Calculated properties

## amorphous Al2O3 surface at a coverage of 7.2 OH per nm², C atom (in C12H33HfN4; bonded to 2 H, N and C; C-N 1.46 Å, C-C 1.53 Å; one of 3 alike) of reacted Hf(NEtMe)4 (turned into C12H33HfN4 (with H from the slab, on O)), adsorption density 0.45 nm⁻²
r2SCAN ΔSCF on r2SCAN+rVV10 geometries results
remark: its lab check passed, but had no case like this; one small patch, and a learned potential made the glass; the surface is metastable, as it has a lower form; other products may be lower
C 1s core-level binding energy (CLBE, from the surface's pre-adsorption vacuum level, aligned to one measured peak): 290.79 eV

## bixbyite-phase In2O3(111) after hydroxylation, with 3.4 OH/nm² in bridging positions, C atom (in C3H9Si; bonded to 3 H and Si; one of 3 alike) of the adsorbed product of the step O-H* + SiMe3(NMe2) → O-SiMe3* + HNMe2, adsorption density 0.56 nm⁻²
HSE06 ΔSCF on r2SCAN+rVV10 geometries results
remark: its lab check passed, but had no case like this; the product may have lower forms
C 1s core-level binding energy (CLBE, from the surface's pre-adsorption vacuum level, aligned to one measured peak): 288.55 eV

## amorphous SiO2 with 4.1 OH per nm², C atom (in C3H7AlO; bonded to 3 H and C; one of 2 alike) of the adsorbed product of the step O-H* + O-AlMe(OiPr)* → (O)2Al(OiPr)* + CH4 (earlier: AlMe2(OiPr) monomer binds at O-H and loses Me as CH4), coverage 0.69 per nm²
HSE06 ΔSCF on r2SCAN+rVV10 geometries results
remark: its lab check passed, but had no case like this; one small patch, and a learned potential made the glass; the surface is metastable, as it has a lower form; the product may have lower forms
C 1s core-level binding energy (CLBE, from the surface's pre-adsorption vacuum level, aligned to one measured peak): 290.73 eV

## clean W(110) surface, C atom (in C5O5W; bonded to O and W, and to 3 W of the surface; C-O 1.29 Å, C-W 2.12 Å, C-surface W 2.22 to 2.43 Å) of reacted W(CO)6 (split into C5O5W (on W) and CO (on W)), adsorption density 0.88 nm⁻²
RPBE ΔSCF on r2SCAN+rVV10 geometries results
remark: its lab check passed, but had no case like this; other products may be lower
C 1s core-electron binding energy (CEBE) from EF on a scale anchored to one measured line: 284.81 eV

## gaseous 1-methylcyclopentadiene (MeCpH), C atom (bonded to H and 2 C; C-C 1.35 to 1.46 Å; the lower in binding energy of 2 such), isolated, in vacuum
PBEsol ΔSCF on r2SCAN+rVV10 geometries results
C 1s BE (vs. E_vac, one-point calibration to experiment): 290.00 eV
C 1s binding energy shift relative to C bonded to 4 H in gas-phase CH4: -0.84 eV

## hydroxylated monoclinic HfO2(-111), with 2.3 terminal OH and 2.3 bridging OH per nm², C atom (in CH3O3S; bonded to 3 H and S) of the adsorbed product of the step OH* + MeSO3H → O3SMe* + H2O, coverage 0.76 per nm²
r2SCAN ΔSCF on r2SCAN+rVV10 geometries results
remark: its lab check passed, but had no case like this; the product may have lower forms
C 1s core-level binding energy (CLBE, from the surface's pre-adsorption vacuum level, aligned to one measured peak): 291.29 eV

## gaseous bis(ethylcyclopentadienyl)ruthenium (Ru(EtCp)2), C atom (bonded to 3 H and C; one of 2 alike), isolated molecule
HSE06 ΔSCF on r2SCAN+rVV10 geometries results
remark: its lab check passed, but lacked some of these elements
C 1s BE (vs. E_vac, one-point calibration to experiment): 290.28 eV
C 1s binding energy shift relative to C bonded to 4 H in gas-phase CH4: -0.57 eV

## clean Ru(0001) surface, C atom (bonded to O and 2 C, and to Ru of the surface; C-O 1.42 Å, C-C 1.44 to 1.50 Å, C-surface Ru 2.11 Å) of intact adsorbed hexafluoroacetylacetone (enol), adsorption density 0.99 nm⁻²
r2SCAN ΔSCF on r2SCAN+rVV10 geometries results
remark: its lab check passed, but had no case like this
C 1s core-electron binding energy (CEBE) from EF on a scale anchored to one measured line: 285.85 eV